{"compound": "MnTa3P6O24", "space_group": "P1, No. 1", "method": "HSE06", "electronic part of the relative permittivity (εel)": 2.99, "index of refraction": 1.73, "double refraction": 0.041, "reflectance in the transparent region below the gap": 0.071, "clamped-ion polarisability [Å³ per formula unit]": 45.3}
{"compound": "Ba12Cl5F19", "space_group": "P-62m, No. 189", "method": "r2SCAN", "electron Fröhlich coupling constant": 4.66, "polaronic binding energy of a conduction electron [meV]": 175, "electron polaron effective mass [m_0]": 2.4, "Fröhlich electron-phonon coupling parameter for holes": 21.2, "effective longitudinal optical phonon frequency [meV]": 35}
{"compound": "Sr3GeO5", "space_group": "I4cm, No. 108", "method": "r2SCAN", "dNN(Ge–O) [Å]": 1.75, "dNN(Sr–O) [Å]": 2.44}
{"compound": "FeCeGe3", "space_group": "I4mm, No. 107", "method": "r2SCAN", "percent a-axis strain at 1% volumetric strain": 0.42, "axial strain εc (%) at a volume strain of 1%": 0.17}